Calculated properties

With r²SCAN+rVV10, we obtain for TiTa2O7 (P21/c) (non-spin-polarized) a volume of 11.3 Å³ per atom.

Calculations on SrNiAg (P21/m) with r2SCAN yield a density of 5.72 g/cm³, an energy above competing phases of 53 meV/atom, a cohesive energy of 3.25 eV/atom and a states at Fermi level of 0.65 per eV per atom.

Calculations on Ga2MoO6 (Pbcn) with r²SCAN+rVV10 yield a theoretical band gap of 2.12 eV.

With r²SCAN+U+rVV10, we obtain for V2WO7 (P21/c) (remark: the magnetic order is undecided) a largest atomic moment of 0.84 μB, a magnetisation of 0.00 T and a lead of parallel spins over the best other order of -1 meV per magnetic atom.

With r2SCAN, we obtain for YGeRuO6 (P-31c) a largest atomic moment of 1.56 μB, a magnetisation of 0.00 T and a lead of parallel spins over the best other order of -31 meV per magnetic atom.

Calculations on HfSnSe3(0001) (R-3) with r²SCAN+rVV10 yield an ionization potential of 4.56 eV.

Calculations on Hf2Ni9Sn (P4/mmm) (double counting: fixed, bands: pbesol, kelvin: 600) with PBEsol+DMFT at 600 K with a fixed double counting, paramagnetic yield a paramagnet's gap by DMFT of 0.0 eV, a mass enhancement by DMFT of 1.24, an electronic heat capacity coefficient γ by DMFT, per formula unit of 5.4 mJ/(mol K²), a paramagnet's largest lasting local moment along one axis by DMFT of 0.04 μB and a largest instantaneous local moment along one axis by DMFT of 1.01 μB.

With r2SCAN, we obtain for GaTiN2 (P3m1) a volume of 10.4 Å³ per atom.